{"formula": "4H-carborundum", "case": "F at the C position neighboring Sc at the Si position (F_C–Sc_Si), in its lowest form at each charge", "xc": "HSE06", "remark": "not checked against measurements", "lowest eigenvalue of the elastic dipole tensor in charge state 0 (positive for lattice expansion) [eV]": 3.1, "P_2 (q = 0), elastic dipole tensor eigenvalue with P_1 ≤ P_2 ≤ P_3 (positive for expansion) [eV]": 13.3, "largest principal value of the elastic dipole tensor in charge state 0 (positive for lattice expansion) [eV]": 37.4}
{"formula": "corundum (aluminium oxide)", "case": "C at the O position neighboring Zn at the Al position (C_O–Zn_Al), in its lowest form at each charge", "xc": "DD-r²SCAN", "remark": "the supercell may bias an open shell's anisotropy; not checked against measurements", "lowest principal value of the defect elastic dipole, q = -1, Fermi energy at the valence-band maximum (expansion positive) [eV]": 10.9, "middle eigenvalue of the elastic dipole tensor, charge state -1, E_F at the valence band maximum (positive for lattice expansion) [eV]": 17.1, "maximum eigenvalue of the elastic dipole tensor P_ij for q = -1 and E_F = E_VBM (positive = expansive) [eV]": 27.4}
{"formula": "diamond cubic Si", "sg": "Fd-3m", "case": "Se on Si's site next to Sn on Si's site, in its lowest form at each charge", "xc": "HSE06", "lowest principal value of the defect elastic dipole, q = +1, Fermi energy at the valence-band maximum (expansion positive) [eV]": 7.7, "middle eigenvalue of the elastic dipole tensor, charge state +1, E_F at the valence band maximum (positive for lattice expansion) [eV]": 11.0, "maximum eigenvalue of the elastic dipole tensor P_ij for q = +1 and E_F = E_VBM (positive = expansive) [eV]": 11.0}
{"formula": "HfO2", "sg": "Pca21", "case": "Al on Hf's site next to La on Hf's site, in its lowest form at each charge", "xc": "HSE06", "remark": "not checked against measurements", "lowest principal value of the defect elastic dipole, q = -2, Fermi energy at the valence-band maximum (expansion positive) [eV]": 4.0, "middle eigenvalue of the elastic dipole tensor, charge state -2, E_F at the valence band maximum (positive for lattice expansion) [eV]": 14.8, "maximum eigenvalue of the elastic dipole tensor P_ij for q = -2 and E_F = E_VBM (positive = expansive) [eV]": 24.3}